Compound	System	Functional	Remark	Result
the reaction cyclo[C(CH2CH3)CH2CH2CH2CH2CH]* → cyclo[C(CH2CH3)CH2CH2CH2CHCH]* + H* on Mo(111)	-	harmonic transition-state theory on optB88-vdW//rev-vdW-DF2	the same calculation in rev-vdW-DF2 missed its lab check on barriers	log10 of the forward rate constant in s⁻¹ at 200 °C 11.8; log10 of the forward rate constant in s⁻¹ at 300 °C 12.0; log10 of the forward rate constant in s⁻¹ at 400 °C 12.1; log10 of the site-normalized backward rate constant in s⁻¹ at unit coverages, 300 °C 6.5; log10 of the reactive sticking probability at 300 °C 0.0
loss of one H atom from adsorbed CH3C(C)CH3 to the Ru(0001) surface, leaving CH3C(C)CH2* and H*	-	harmonic transition-state theory on r2SCAN+rVV10//rev-vdW-DF2	the same calculation in rev-vdW-DF2 missed its lab check on barriers	log10 of the forward rate constant in s⁻¹ at 200 °C 6.3; log10 of the forward rate constant in s⁻¹ at 300 °C 7.4; log10 of the forward rate constant in s⁻¹ at 400 °C 8.2; log10 of the site-normalized backward rate constant in s⁻¹ at unit coverages, 300 °C 3.3
reaction Rh(MeCp)(chd)* + O* → Rh(chd)* + cyclo[C(CH3)(O)CHCHCHCH]* on Rh(211)	chd: 1,3-cyclohexadiene	harmonic transition-state theory on r2SCAN+rVV10//rev-vdW-DF2	the same calculation in rev-vdW-DF2 missed its lab check on barriers; the barrier may be too low, as DFT didn't follow the whole path; only an estimate, as no saddle converged; the slab's lower magnetic state isn't used	log₁₀(k_1/s⁻¹), forward step, per site with θ = 1 for each adsorbed reactant, T = 200 °C -0.3; log₁₀(k_1/s⁻¹), forward step, per site with θ = 1 for each adsorbed reactant, T = 300 °C 2.0; log₁₀(k_1/s⁻¹), forward step, per site with θ = 1 for each adsorbed reactant, T = 400 °C 3.6; log10 of the site-normalized backward rate constant in s⁻¹ at unit coverages, 300 °C -7.2
loss of one H atom from adsorbed CH3N(CH3)CH2C(CH3)O to the Cu(111) surface, leaving CH3N(CH3)CH2C(CH2)O* and H*	-	harmonic transition-state theory on r2SCAN+rVV10//rev-vdW-DF2	the same calculation in rev-vdW-DF2 missed its lab check on barriers	log10 of the forward rate constant in s⁻¹ at 200 °C 4.8; log10 of the forward rate constant in s⁻¹ at 300 °C 6.0; log10 of the forward rate constant in s⁻¹ at 400 °C 6.9; log10 of the site-normalized backward rate constant in s⁻¹ at unit coverages, 300 °C 5.4; log10 of the reactive sticking probability at 300 °C -2.0
reaction cyclo[CH2CH2CH2CHCH]* → cyclo[CH2CH2CHCHCH]* + H* on Si-terminated hexagonal MoSi2(10-11)	-	harmonic transition-state theory on RPBE//rev-vdW-DF2	a much lower path may exist	log10 of the forward rate constant in s⁻¹ at 200 °C -2.2; log10 of the forward rate constant in s⁻¹ at 300 °C 0.6; log10 of the forward rate constant in s⁻¹ at 400 °C 2.6; log10 of the site-normalized backward rate constant in s⁻¹ at unit coverages, 300 °C 8.8; log10 of the reactive sticking probability at 300 °C -13.5